r2SCAN meta-GGA predicts that HfNb15 (Pm-3m) has a shear elastic modulus of 23.1 GPa, an elastic modulus of 66.4 GPa, a Poisson ratio (ν) of 0.43, a volumetric mass density of 8.93 g/cc, a K of 168 GPa and a Ranganathan–Ostoja-Starzewski anisotropy index of 3.0.

r2SCAN meta-GGA predicts that In6IrO12 (No. 148) has a Curie–Weiss temperature of -30 K.

r2SCAN meta-GGA gives ordered Ba0.2Ca0.8Pd (No. 123) a real part of the relative permittivity at 633 nm of -10 and an imaginary part of the dielectric function at 633 nm of 10.

r2SCAN meta-GGA gives Ni2CuZn (No. 123) a (ρλ)_max (worst transport axis) of 14.4 ×10⁻¹⁶ Ω m².

r2SCAN meta-GGA predicts that Y2Pd (No. 139) has a small-sphere absorption in water over the 400–700 nm range of 25 μm²/μm³ and a small-sphere absorption in water over the 700–1350 nm range of 5.7 μm²/μm³.

HSE06 hybrid DFT predicts that La3CuSe6 (No. 11) has a calculated Eg^dir of 1.78 eV and a calculated Eg (with SOC) of 1.74 eV.

HSE06 hybrid DFT predicts that GdSiTe3 (No. 148) has a calculated E_gap of 1.5 eV.

r2SCAN meta-GGA gives TiTaPt2 (No. 123) an imaginary dielectric function ε2 (interband only) at 0.5 eV of 16, an imaginary dielectric function ε2 (interband only) at 0.75 eV of 16, an imaginary dielectric function ε2 (interband only) at 1 eV of 24, an imaginary dielectric function ε2 (interband only) at 1.25 eV of 32, an imaginary dielectric function ε2 (interband only) at 1.5 eV of 36 and an imaginary dielectric function ε2 (interband only) at 2 eV of 27.

r2SCAN meta-GGA predicts that Y2ScRhGa3Si2 (No. 38) has a calculated E_gap of 0.0 eV.

r2SCAN meta-GGA predicts that TiCu2Ga3 (No. 65) has a small-sphere absorption in water over the 400–700 nm range of 11 μm²/μm³ and a small-sphere absorption in water over the 700–1350 nm range of 5.9 μm²/μm³.

HSE06 hybrid DFT predicts that NiSnOS (No. 2) has a calculated E_gap of 1.5 eV.

r2SCAN+U predicts that Ca2ScWO6 (P21/c) has a ratio of bulk to shear moduli (K/G) of 1.98, a P-wave velocity VP of 7.02 km s⁻¹, a shear sound velocity of 3.86 km s⁻¹, an average sound velocity of 4.30 km s⁻¹, a TD of 558 K and a minimal lattice thermal conductivity (k_min) of 1.6 W/(m K).

r2SCAN meta-GGA predicts that Sr2InO3F (P4/nmm) has a shear elastic modulus of 35.7 GPa, an elastic modulus of 95.9 GPa, a Poisson ratio (ν) of 0.34, a volumetric mass density of 5.38 g/cc, a K of 101 GPa and a Ranganathan–Ostoja-Starzewski anisotropy index of 0.36.

r2SCAN+rVV10 gives RbNd2CuSeS3 (Cmcm) an electron effective mass mn* (density of states) of 0.95 mₑ, a conduction-band effective DOS at 300 K of 2.3e+19 cm^-3, a CB1–CB2 separation of 0.00 eV, a mh of 0.88 mₑ, a DOS effective mass m*_DOS (holes) of 1.2 mₑ and an effective valence band density of states (300 K) of 3.3e+19 cm^-3.

r2SCAN meta-GGA gives Nb2W3Mo4 (P-3m1) a DOS at the Fermi level (SOC included) of 0.43 per eV per atom.

r2SCAN+rVV10 predicts that Cs3GaBr4 (No. 31) has an EFG tensor eigenvalue Vzz for Ga of 5.15 ×10²¹ V/m², a Ga-site field-gradient asymmetry parameter of 0.69, a magnitude of the Ga quadrupole coupling constant of 21.3 MHz and a highest NQR transition frequency for Ga of 11.5 MHz.

r2SCAN meta-GGA gives Ti2Pd2Ag2InAl (No. 115) a nearest-neighbour bond length d(Pd–Al) of 2.68 Å, a nearest-neighbour bond length d(Ti–Pd) of 2.68 Å, a nearest-neighbour bond length d(Ti–Ag) of 2.72 Å and a nearest-neighbour bond length d(Ag–In) of 2.83 Å.

r2SCAN meta-GGA gives La5Pt2In (No. 140) a (ρλ)_max (worst transport axis) of 29.0 ×10⁻¹⁶ Ω m² and a spin polarization P of the electric current of -5 %.

r2SCAN meta-GGA gives Ti6As2O (No. 12) a ΔHf of -1.2 eV atom⁻¹.

r2SCAN meta-GGA predicts that Sc5Sn3S (No. 193) has an imaginary dielectric function ε2 (interband only) at 3 eV of 10 and an imaginary dielectric function ε2 (interband only) at 5 eV of 9.1.

r2SCAN meta-GGA predicts that Ag3SnSb (P21/m) has a width of the energy range where the principal components of Re ε differ in sign of 0.00 eV and an average interband dielectric loss factor ε″ over the 800–2500 nm band of 52.

r2SCAN meta-GGA gives K2MgPd3F12 (No. 12) a nearest-neighbour bond length d(Pd–F) of 1.93 Å, a nearest-neighbour bond length d(Mg–F) of 1.96 Å and a nearest-neighbour bond length d(K–F) of 2.81 Å.

r2SCAN+rVV10 predicts that CoSCl (No. 59) has a b-axis electron effective mass of 0.20 mₑ, a me*[100] of 4.0 mₑ and a me*[001] of 4.4 mₑ.

r2SCAN meta-GGA predicts that SrNb(BO3)2 (No. 2) has a pressure coefficient of the band gap dE_g/dP of -3.6 meV/GPa, a calculated band gap volume deformation potential of 0.37 eV, a calculated hydrostatic deformation potential of the lowest direct gap (dE/d ln V) of 0.10 eV, a fractional change in magnetic moment per fractional change in volume of 0.17 and a K of 103 GPa.